VF3 [Cmcm] by HSE → calculated minimum direct band gap 3.15 eV
LiCa3La3Mg6Au8Te6 [P4/nmm] by r²SCAN → formation enthalpy -1.15 eV atom⁻¹
Bi2MnTiO6 [P2_1] by r2SCAN+U, at 0 K, by one route → spontaneous polarization 98.5 μC cm⁻²
GaVO4 [Pc] by r²SCAN → static k value 5.5